DFT results

crystal & space group & theory & density of states at the Fermi level [per eV per atom] \\
\hline
CaMg₃Ni₈ & R3m & DFT-r2SCAN & 0.76 \\
VCr₂Pt₉ & P4/mmm & DFT-r2SCAN & 1.18 \\